First-principles data

r2SCAN run on Hf₂CTe [P6₃/mmc, No. 194] finished: avg. Im ε_inter for λ from 800 to 2500 nm = 29
r2SCAN run on Mg2Ru2Sn [P4/mbm] finished: avg. Im ε_inter for λ from 800 to 2500 nm = 17